DFT (LDA) gives a (111) superlattice of perovskite SrTiO3 and BaTiO3 (2 and 2 cation planes in turn, stress-free, space group Cm, pseudocubic axes a ≤ b ≤ c, single domain at 0 K and fixed strain) (remark: the same calculation in r2SCAN+rVV10 missed its lab check; seems to include a switch that may be irreversible; the cell is polar, so this may be a frozen ferroelectric's response; omits the quantum motion that keeps real SrTiO3 non-polar) an out-of-plane εr between E = ±1 MV/cm of 324, a polarization induced by 1 MV/cm (normal to the layers, in the stiffer sense) of 23.70 μC/cm², an energy density stored at 1 MV/cm (normal to the layers, in the stiffer sense) of 6.15 J/cm³, a polarization induced by 1 MV/cm (normal to the layers, in the softer sense) of 33.45 μC/cm² and an energy density stored at 1 MV/cm (normal to the layers, in the softer sense) of 5.94 J/cm³.
DFT (LDA) gives a (001)-oriented TiO₂/GeO₂ superlattice in the rutile structure (7 and 1 cation planes in turn, stress-free, space group C2/m, the ideal rutile cell's axes a ≤ b, single domain at 0 K and fixed strain) (remark: the same calculation in r2SCAN+rVV10 missed its lab check; undoped rutile TiO2 comes out much too soft) an out-of-plane εr between E = ±1 MV/cm of 147, a change in cross-plane polarization from 0 to 1 MV/cm of 12.97 μC/cm2 and an energy storage density at 1 MV/cm perpendicular to the layers of 6.19 J/cm³.
DFT (PBEsol) gives Ba-substituted perovskite SrTiO₃ (1 Ba on Sr sites per 4 formula units) ((001) film at -3% biaxial strain, space group Cmm2, pseudocubic axes a ≤ b, single domain at 0 K and fixed strain) (remark: the same calculation in r2SCAN+rVV10 missed its lab check; for one orientation of the dopants; the cell is polar, so this may be a frozen ferroelectric's response; omits the quantum motion that keeps real SrTiO3 non-polar) a large-signal out-of-plane permittivity over ±1 MV/cm of 36.3, an induced polarization along the film normal at E = 1 MV/cm (stiffer bias polarity) of 3.08 μC/cm2 and an energy density ∫E dP on charging to 1 MV/cm in the stiffer of the two out-of-plane directions of 1.54 J/cm³.
DFT (PBEsol) predicts that Ba-substituted perovskite SrHfO₃ (6 Ba on Sr sites per 8 formula units) (one quasi-random cell, stress-free, space group P2/m, pseudocubic axes a ≤ b ≤ c, single domain at 0 K and fixed strain) (remark: not checked against measurements; its symmetry isn't settled) has a large-signal εr (E ∥ b, ±1 MV/cm) of 44.4, a ΔPb from 0 to 1 MV/cm (E ∥ b) of 3.84 μC/cm2 and an energy stored per unit volume in a 1 MV/cm field parallel to b of 1.92 J/cm³.
r2SCAN+rVV10 with PBEsol's Born charges and ε∞ predicts that CaHfO₃ in its perovskite form ((001) film at 0% biaxial strain, space group Pnma, pseudocubic axes a ≤ b, single domain at 0 K and fixed strain) (remark: not checked against measurements; functionals give different space groups) has a large-signal out-of-plane permittivity over ±1 MV/cm of 23.4, an electric-field-induced polarisation normal to the film plane at 1 MV/cm of 1.98 μC/cm2 and an out-of-plane energy storage density at 1 MV/cm of 0.98 J/cm³.
r2SCAN+rVV10 with PBEsol's Born charges and ε∞ gives the rutile phase of TiO₂ ((101) film strained 25% of the way to the lattice of RuO2, space group P21/c, the ideal rutile cell's axes, single domain at 0 K and fixed strain) (remark: this method missed its lab check; undoped rutile TiO2 comes out much too soft) a large-signal out-of-plane permittivity over ±1 MV/cm of 265, an electric-field-induced polarisation normal to the film plane at 1 MV/cm of 23.39 μC/cm2 and an out-of-plane energy storage density at 1 MV/cm of 10.12 J/cm³.
r2SCAN+rVV10 with PBEsol's Born charges and ε∞ predicts that Ca-substituted perovskite BaTiO₃ (4 Ca on Ba sites per 8 formula units) (one quasi-random cell, stress-free, space group Pmm2, pseudocubic axes a ≤ b ≤ c, single domain at 0 K and fixed strain) (remark: this method missed its lab check; the perovskite cell's tilts and polarity may come from its cation order; the cell is polar, so this may be a frozen ferroelectric's response) has a large-signal εr (E ∥ b, ±1 MV/cm) of 127, a ΔPb from 0 to 1 MV/cm (E ∥ b) of 11.16 μC/cm2 and an energy stored per unit volume in a 1 MV/cm field parallel to b of 5.08 J/cm³.
DFT (LDA) gives rutile TiO2 with 1 Hf for Ti in 8 formula units ((110) film clamped to the lattice of IrO2, space group Cm, the ideal rutile cell's axes a ≤ b, single domain at 0 K and fixed strain) (remark: the same calculation in r2SCAN+rVV10 missed its lab check; functionals give different space groups; for one orientation of the dopants; the cell is polar, so this may be a frozen ferroelectric's response; undoped rutile TiO2 comes out much too soft) a large-signal out-of-plane permittivity over ±1 MV/cm of 192, an electric-field-induced polarisation normal to the film plane at 1 MV/cm of 16.89 μC/cm2 and an out-of-plane energy storage density at 1 MV/cm of 8.20 J/cm³.
DFT (PBEsol) gives TiO₂ in the anatase structure ((101) film at -3% biaxial strain, space group C2/m, the ideal anatase cell's axes, single domain at 0 K and fixed strain) (remark: the same calculation in r2SCAN+rVV10 missed its lab check) a large-signal out-of-plane permittivity over ±1 MV/cm of 66.7, an electric-field-induced polarisation normal to the film plane at 1 MV/cm of 5.82 μC/cm2 and an out-of-plane energy storage density at 1 MV/cm of 2.87 J/cm³.
r2SCAN+rVV10 with PBEsol's Born charges and ε∞ gives (Al + F)-doped rutile TiO₂ (8-f.u. cell, 1 Ti replaced with Al, 1 O replaced with F) (lowest arrangement found, (101) film clamped to the lattice of RuO2, space group P1, the ideal rutile cell's axes, single domain at 0 K and fixed strain) (remark: this method missed its lab check; for one orientation of the dopants; undoped rutile TiO2 comes out much too soft) a large-signal out-of-plane permittivity over ±1 MV/cm of 92.9, an induced polarization along the film normal at E = 1 MV/cm (stiffer bias polarity) of 8.13 μC/cm2 and an energy density ∫E dP on charging to 1 MV/cm in the stiffer of the two out-of-plane directions of 4.00 J/cm³.
DFT (PBEsol) predicts that a (001)-oriented TiO₂/GeO₂ superlattice in the rutile structure (5 and 1 cation planes in turn, stress-free, space group C2/m, the ideal rutile cell's axes a ≤ b, single domain at 0 K and fixed strain) (remark: the same calculation in r2SCAN+rVV10 missed its lab check; undoped rutile TiO2 comes out much too soft) has an out-of-plane εr between E = ±1 MV/cm of 160, a change in cross-plane polarization from 0 to 1 MV/cm of 14.09 μC/cm2 and an energy storage density at 1 MV/cm perpendicular to the layers of 6.27 J/cm³.
DFT (PBEsol) gives anatase-phase TiO₂ with 1 Ba substituted for Ti and 2 H inserted interstitially in a cell of 8 formula units (lowest arrangement found, stress-free, space group P1, the ideal anatase cell's axes a ≤ b, single domain at 0 K and fixed strain) (remark: the same calculation in r2SCAN+rVV10 missed its lab check; its symmetry isn't settled) a large-signal permittivity along a over ±1 MV/cm of 50.0, an induced dipole moment per unit volume along a at 1 MV/cm (stiffer bias polarity) of 4.16 μC/cm2, a Wst (1 MV/cm, E ∥ a, stiffer sense) of 2.05 J/cm³, a field-induced polarization along a at 1 MV/cm (softer sense) of 4.52 μC/cm2 and a volumetric energy density on charging to 1 MV cm⁻¹ in the dielectrically softer sense along a of 2.22 J/cm³.
r2SCAN+rVV10 with PBEsol's Born charges and ε∞ gives Hf-substituted perovskite SrTiO₃ (1 Hf on Ti sites per 4 formula units) ((001) film clamped to the lattice of SrMoO3, space group P1, pseudocubic axes a ≤ b, single domain at 0 K and fixed strain) (remark: this method missed its lab check; for one orientation of the dopants; seems to include a switch that may be irreversible; the cell is polar, so this may be a frozen ferroelectric's response; omits the quantum motion that keeps real SrTiO3 non-polar) a large-signal out-of-plane permittivity over ±1 MV/cm of 185, an induced polarization along the film normal at E = 1 MV/cm (stiffer bias polarity) of 4.12 μC/cm2 and an energy density ∫E dP on charging to 1 MV/cm in the stiffer of the two out-of-plane directions of 2.03 J/cm³.
r2SCAN+rVV10 with PBEsol's Born charges and ε∞ gives perovskite-phase SrTiO₃ with 1 scandium and 1 tantalum co-substituted for titanium in every 4 formula units (lowest arrangement found, stress-free, space group P1, pseudocubic axes a ≤ b ≤ c, single domain at 0 K and fixed strain) (remark: this method missed its lab check; functionals disagree on how polar it is; seems to include a switch that may be irreversible; the cell is polar, so this may be a frozen ferroelectric's response; its symmetry isn't settled; omits the quantum motion that keeps real SrTiO3 non-polar) a large-signal permittivity along a over ±1 MV/cm of 161, an induced dipole moment per unit volume along a at 1 MV/cm (stiffer bias polarity) of 5.67 μC/cm2, a Wst (1 MV/cm, E ∥ a, stiffer sense) of 2.57 J/cm³, a field-induced polarization along a at 1 MV/cm (softer sense) of 22.71 μC/cm2 and a volumetric energy density on charging to 1 MV cm⁻¹ in the dielectrically softer sense along a of 2.76 J/cm³.
r2SCAN+rVV10 with PBEsol's Born charges and ε∞ predicts that Be-doped rutile TiO₂ with 1 Be replacing Ti and 1 O vacancy per 8 formula units (lowest arrangement found, stress-free, space group P1, the ideal rutile cell's axes a ≤ b, single domain at 0 K and fixed strain) (remark: this method missed its lab check; the cell is polar, so this may be a frozen ferroelectric's response; undoped rutile TiO2 comes out much too soft) has a c-axis large-signal dielectric constant κ for a ±1 MV/cm field swing of 52.7, a P_ind (1 MV/cm, c axis, stiffer polarity) of 4.53 μC/cm2, a dielectric energy density at 1 MV/cm along the stiffer of the ±c directions of 2.24 J/cm³, an induced polarization P_ind at E = 1 MV/cm (along c, softer polarity) of 4.62 μC/cm2 and a stored energy density at 1 MV/cm along c (softer field polarity) of 2.29 J/cm³.
r2SCAN+rVV10 with PBEsol's Born charges and ε∞ gives rutile-structured TiO₂ with Ti-site Hf substitution (1 in 8 f.u.) ((101) film clamped to the lattice of MoO2, space group P1, the ideal rutile cell's axes, single domain at 0 K and fixed strain) (remark: this method missed its lab check; for one orientation of the dopants; the cell is polar, so this may be a frozen ferroelectric's response; undoped rutile TiO2 comes out much too soft) a large-signal out-of-plane permittivity over ±1 MV/cm of 154, an induced polarization along the film normal at E = 1 MV/cm (stiffer bias polarity) of 12.41 μC/cm2 and an energy density ∫E dP on charging to 1 MV/cm in the stiffer of the two out-of-plane directions of 6.04 J/cm³.